{"formula": "cementite-type Pd3Si", "xc": "r2SCAN", "V/N [Å³/atom]": 14.5}